Calculated properties

Q: What does rev-vdW-DF2 give for adsorbed Al(CH3)2 on RhAl(110) (mixed Al/Rh termination, Cl precoverage 5.9 nm⁻²) (1.01 nm² surface supercell)?
A: The shortest Al-Rh distance (adsorbate Al, surface Rh) is 2.59 Å, the minimum Al-Al bond length between adsorbate and surface is 2.88 Å, the shortest C-Rh distance (adsorbate C, surface Rh) is 2.30 Å, the longest aluminum-carbon bond length in the adsorbate is 2.14 Å and the longest carbon-hydrogen bond length in the adsorbate is 1.11 Å.